DFT results

Crystal; Symmetry; Case; Functional; Remark; Result; measured
tiemannite (mercury selenide); -; Se-site As, 1/16 substitution; DFT-PBEsol; -; substitution energy E_sub 1.04 eV; -
Fe₃Ni₂ intermetallic; R3̄m; (0001) slab, 12.3 Å thin film; DFT-PBEsol; -; vacuum work function 3.88 eV; -
barium zirconium tin oxide (Ba₂ZrSnO₆); Fm3̄m; O-site N, 1/24 substitution; DFT-PBEsol; -; "net spin magnetic moment per cell 1 Bohr magnetons; max. atomic spin moment m_s 0.473 Bohr magnetons"; -
zinc-blende cadmium sulfide; -; (1 1 0) slab, 14.4 Å thin film; WC; doubtful: it includes the strain energy of another functional's geometry; γ_surf 0.50 J/m²; -
In₃Al₃Sb₂PAs₃; P31m; -; DFT-HSE06; doubtful: it includes the strain energy of another functional's geometry; InAlPAs–InAlSbAs mixing energy (P3m1 endmembers as reference) -8.988 meV per atom; -
ordered Ga₀.₆Al₀.₄P₀.₂As₀.₈; R3m; (112̄0) slab, 6.0 Å thin film; DFT-PBE; -; theoretical band gap E_g 0.39 eV; -
chromium manganese boride (CrMnB₈); C2/m; -; DFT-PBE; -; mean density of states in a window of roughly ±0.2 eV centred on E_F 0.162 states/eV per atom; -
Al₆As₄SbP; C222; -; DFT (LDA); -; "directionally averaged hole effective mass (harmonic mean) 0.257 m0; G_VRH 41.63 GPa; isotropic Young's modulus in the Voigt–Reuss–Hill (VRH) scheme 104.9 GPa; maximum zone-centre vibrational frequency of the computational cell 419.8 cm^-1; Al₃As₂Sb–Al₃As₂P mixing energy (I4̄m2 endmembers as reference) 3.184 meV per atom; Poisson's ratio ν_H in the Hill approximation 0.260"; -
SiSn; P3m1; As substituting for Sn (site 4 of 6), 1 in 18; r2SCAN+D3(BJ); doubtful; mean density of states in a window of roughly ±0.4 eV centred on E_F 0.167 states/eV per atom; -
hexagonal gallium telluride; P6₃/mmc; freestanding sheet, N = 3 layers; DFT (LDA); -; conduction band minimum below the vacuum level 4.35 eV; -
O1-CoO2; P-3m1; sheet, 1 layer; r2SCAN+D3(BJ); -; cleaving energy 0.36 J/m²; -
Nb₃CN₂; Immm; (0 1 0) slab, 8.8 Å thin film; DFT-PBEsol; -; mean density of states in a window of roughly ±0.2 eV centred on E_F 0.509 states/eV per atom; -
antifluorite magnesium stannide; Fm3̄m; (1 1 1) slab, 11.7 Å thin film; SevenNet-l3i5 (machine-learned potential); -; γ_surf 0.36 J/m²; -
WAsBr; Pm; freestanding sheet, N = 2 layers; rev-vdW-DF2; -; cleaving energy 0.48 J/m²; -
cobalt nickel silicide (CoNi₃Si₈); Cmmm; Ni-site Fe (site 1 of 2), 1/6 substitution; DFT-PBE; -; mean density of states in a window of roughly ±0.4 eV centred on E_F 0.219 states/eV per atom; -
molybdenum tin sulfide (MoSn₂S₆); C2/m; -; vdW-DF; -; "mean density of states in a window of roughly ±0.2 eV centred on E_F 0.455 states/eV per atom; degree of spin polarisation around E_F 40.40 %; max. atomic spin moment m_s 0.647 Bohr magnetons"; -
β-germanium nitride; P6₃/m; (0001) slab, 6.2 Å thin film; DFT-PBEsol; -; ionisation energy 6.26 eV; -
ordered In₀.₅Ga₀.₅S₀.₅Te₀.₂₅Se₀.₂₅; P31m; neutral Te antisite on the In site (next to 1 In, 2 Se and 1 Te), simulation box of 24 atoms; PBE0; doubtful; "net spin magnetic moment per cell 0.000 Bohr magnetons; max. atomic spin moment m_s 0.000 Bohr magnetons"; -
CoPt intermetallic; Pmma; (0 0 1) slab, 4.6 Å thin film; AM05; -; vacuum work function 5.38 eV; -
rock-salt ZrN; Fm-3m; -; AM05; doubtful: it includes the strain energy of another functional's geometry; formation enthalpy -2.05 eV atom⁻¹; formation enthalpy -87 kcal/mol (298 K)
SnSi₆C₇; R3m; -; MACE-MPA-0 (machine-learned potential); -; stiffness matrix element C44 113.4 GPa; -
ordered Hg₀.₄Zn₀.₆S₀.₄Te₀.₆; Cm; neutral vacancy on the S sublattice (next to 4 Hg), simulation box of 30 atoms; DFT-PBEsol; doubtful; "net spin magnetic moment per cell 0.218 Bohr magnetons; max. atomic spin moment m_s 0.018 Bohr magnetons"; -
Cr₃AlO₄Cl₄; -; freestanding sheet; DFT-PBE; doubtful; ionisation energy 5.83 eV; -
HfSnO4; Cm; neutral Sn vacancy (site 2 of 2), 36-atom cell, from the pure elements; DFT-r2SCAN; doubtful: it includes the strain energy of another functional's geometry; formation energy 12.76 eV; -
HfMoN2; P-6m2; (11-20) surface, 8.8 Å film; DFT-PBEsol; -; vacuum work function 4.06 eV; -
NaAlSSe; R3m; (112̄0) slab, 16.2 Å thin film; PET-OMAD-S (machine-learned potential); -; γ_surf 0.48 J/m²; -
Pt₂Rh intermetallic; P3̄m1; (0001) slab, 13.6 Å thin film; WC; -; vacuum work function 5.62 eV; -
NiAs-type ZrTe; P63/mmc; (11-20) surface, 7.5 Å film; DFT-PBEsol; -; mean density of states in a window of roughly ±0.4 eV centred on E_F 0.703 states/eV per atom; -
MnGa₄ intermetallic; Im3̄m; neutral Ga antisite on the Mn site, 30-atom simulation cell, Mn-rich chemical potentials; SevenNet-0 (machine-learned potential); -; formation energy 2.01 eV; -
zinc-blende indium phosphide; -; (1 1 0) slab, 12.6 Å thin film; optB86b-vdW; doubtful: it includes the strain energy of another functional's geometry; γ_surf 0.76 J/m²; surface energy 0.86 J/m² ((110) face, fracture surface energy)
PtPdGe2; Pmn21; -; DFT-PBE; -; volume 16.9 Å^3/atom; -
tetragonal BiOCl; P4/nmm; sheet, 1 layer; HSE06@PBE; -; theoretical direct band gap 4.709 eV; bulk BiOCl (P4/nmm): smallest direct gap 3.5 eV (298 K, optical absorption)